First-principles data

1. Ta2Nb3VC6 (P3m1): MACE-MPA-0 (machine-learned potential) (remark: without LO-TO splitting) highest optical phonon frequency at Γ 683 cm^-1
2. Ge$_{2}$STe (R3m), under an applied pressure of 2 GPa: r²SCAN+rVV10 (remark: without LO-TO splitting) highest optical phonon frequency at Γ 228 cm^-1
3. Ga$_{4}$GeSb$_{2}$Te (I$\bar{4}$2m): r²SCAN (remark: without LO-TO splitting) highest optical phonon frequency at Γ 271 cm^-1
4. beryllium cadmium zinc sulfide Be$_{2}$CdZn$_{2}$S$_{5}$ (R3m), +3% biaxial strain parallel to (11$\bar{2}$0): HSE (remark: without LO-TO splitting) highest optical phonon frequency at Γ 610 cm^-1
5. Si$_{3}$CSn$_{2}$ (Imm2): GGA-PBEsol (remark: without LO-TO splitting) highest optical phonon frequency at Γ 512 cm^-1
6. ScTaN$_{2}$O (Pmc2$_{1}$): GGA-PBEsol (remark: without LO-TO splitting) highest optical phonon frequency at Γ 919 cm^-1
7. intermetallic BaCdSn (Imm2): GGA-PBEsol (remark: without LO-TO splitting) highest optical phonon frequency at Γ 134 cm^-1
8. MgRuGa (Pmmm): HSE (remark: without LO-TO splitting) highest optical phonon frequency at Γ 313 cm^-1
9. Al$_{4}$PAs$_{2}$Sb (Pmm2): GFN1-xTB (tight binding) (remark: without LO-TO splitting) highest optical phonon frequency at Γ 413 cm^-1
10. 1T-HfSe$_{2}$, -1.6% uniaxial deformation along [11$\bar{2}$0]: HSE06+D3(BJ) (remark: without LO-TO splitting) highest optical phonon frequency at Γ 238 cm^-1
11. La$_{4}$Pt$_{4}$SbP$_{3}$ (Imm2): r²SCAN (remark: without LO-TO splitting) highest optical phonon frequency at Γ 353 cm^-1
12. SbRh$_{3}$ (Pm$\bar{3}$m), +2.4% biaxial strain parallel to (001): GGA-PBEsol (remark: without LO-TO splitting) highest optical phonon frequency at Γ 230 cm^-1
13. Cu$_{3}$AsTe$_{2}$Se$_{2}$ (C2), +2% uniaxial deformation along [001]: r²SCAN (remark: without LO-TO splitting) highest optical phonon frequency at Γ 206 cm^-1
14. calcium germanide CaGe (Cmcm): MACE-MPA-0 (machine-learned potential) (remark: without LO-TO splitting) highest optical phonon frequency at Γ 211 cm^-1
15. tantalum telluride Ta$_{3}$Te (Pm$\bar{3}$n): LDA (remark: without LO-TO splitting) highest optical phonon frequency at Γ 232 cm^-1
16. GaPbO3 (P-31m), on the lattice of AlPbO3: MACE-MPA-0 (machine-learned potential) (remark: without LO-TO splitting) highest optical phonon frequency at Γ 563 cm^-1